ordered AuBr0.25Cl0.75 [Pmm2], gap: HSE06, wavelength: 589, thickness: 500 by an independent-particle absorption spectrum (r²SCAN+D4, shifted to HSE06's gap) -> Abbe's number 14.2
VCdBr4 [P2/m] by r2SCAN -> volume 28.9 Å^3/atom